We ran PBEsol+DMFT on O substituting for N (site 2 of 4) in Hf6TiN7 (R-3m) (14.3% O) and found that its maximum PM-phase persistent d-shell moment is 0.107 μB and its max. instantaneous d moment is 1.439 μB.
We ran PBEsol+DMFT on Cu₂PtMn (No. 123) and found that its maximum PM-phase persistent d-shell moment is 3.854 μB and its max. instantaneous d moment is 3.951 μB.
We ran PBEsol+DMFT on Ga substituting for Ge (site 1 of 3) in MnFe6Ge6 (P6/mmm) (5.56% Ga) and found that its maximum PM-phase persistent d-shell moment is 3.487 μB and its max. instantaneous d moment is 3.642 μB.
We ran PBEsol+DMFT on a (100)-oriented surface of MoTa₂ (No. 12) (4.0 Å thick layer) and found that its maximum PM-phase persistent d-shell moment is 0.161 μB, its max. instantaneous d moment is 1.780 μB and its quasi-particle mass in units of the bare band mass is 1.046.
When the (10-10) surface of TaNiGa (P-62m) (5.4 Å film) is calculated with PBEsol+DMFT, the maximum PM-phase persistent d-shell moment is 0.110 μB, the max. instantaneous d moment is 1.050 μB and the quasi-particle mass in units of the bare band mass is 1.103.
We ran PBEsol+DMFT on MoV₂O₆ (No. 136) and found that its maximum PM-phase persistent d-shell moment is 0.574 μB, its max. instantaneous d moment is 1.649 μB and its quasi-particle mass in units of the bare band mass is 1.719.
We ran PBEsol+DMFT on NiSc₄CaO₈ (No. 160) and found that its maximum PM-phase persistent d-shell moment is 1.879 μB and its max. instantaneous d moment is 1.915 μB.
We ran PBEsol+DMFT on Ni₂PdPt (No. 123) and found that its maximum PM-phase persistent d-shell moment is 0.402 μB and its max. instantaneous d moment is 1.062 μB.
We ran PBEsol+DMFT on an In substitutional on Mn in AlFe₂Mn (No. 139) (on 1 of 8 sublattice sites) and found that its maximum PM-phase persistent d-shell moment is 2.403 μB and its max. instantaneous d moment is 2.845 μB.
We ran PBEsol+DMFT on Mn2In3 (P4/m) (remark: not the ground state) and found that its maximum PM-phase persistent d-shell moment is 3.637 μB and its max. instantaneous d moment is 3.751 μB.
We ran PBEsol+DMFT on a (010)-oriented surface of CrTi₂HfC₄ (No. 12) (4.6 Å thick layer) and found that its maximum PM-phase persistent d-shell moment is 0.929 μB, its max. instantaneous d moment is 2.026 μB and its quasi-particle mass in units of the bare band mass is 1.201.
We ran PBEsol+DMFT on a (100)-oriented surface of NiCoMn₂ (No. 119) (7.0 Å thick layer) and found that its maximum PM-phase persistent d-shell moment is 3.658 μB and its max. instantaneous d moment is 3.785 μB.